Calculated properties

tetragonal perovskite KNbO₃
functional: DD-RSH-CAM
calculated largest eigenvalue gap in the neighborhood of the Fermi level: 3.826 eV
calculated energy gap between occupied and unoccupied states: 3.826 eV